Simulation summary

an isolated pair of neutral Ne and Y atoms, lowest electronic state found, head-on collision, by centre-of-mass energy
functional: scalar-relativistic r²SCAN
remark: not checked against measurements
classical turning point at 1 eV: 2.053 Å
classical turning point at 3 eV: 1.765 Å
classical turning point at 10 eV: 1.478 Å
classical turning point at 30 eV: 1.208 Å
classical turning point at 100 eV: 0.907 Å
classical turning point at 300 eV: 0.682 Å

two-atom system of uncharged Sr and Mo in free space, head-on impact, CM-frame energies, lowest electronic state obtained
functional: scalar-relativistic Hartree-Fock
remark: not checked against measurements
classical turning point at 1000 eV: 0.653 Å
classical turning point at 3000 eV: 0.4661 Å

an isolated pair of neutral Os and Bi atoms, lowest electronic state found, head-on collision, by centre-of-mass energy
functional: scalar-relativistic PBE0
remark: not checked against measurements; lacks spin-orbit coupling, which matters here
classical turning point at 1 eV: 2.022 Å
classical turning point at 3 eV: 1.942 Å
classical turning point at 10 eV: 1.788 Å
classical turning point at 30 eV: 1.583 Å
classical turning point at 100 eV: 1.306 Å

two-atom system of uncharged C and Hf in free space, head-on impact, CM-frame energies, lowest electronic state obtained
functional: scalar-relativistic MP2
remark: not checked against measurements; lacks spin-orbit coupling, which matters here
classical turning point at 1 eV: 1.366 Å
classical turning point at 3 eV: 1.319 Å
classical turning point at 10 eV: 1.204 Å
classical turning point at 100 eV: 0.831 Å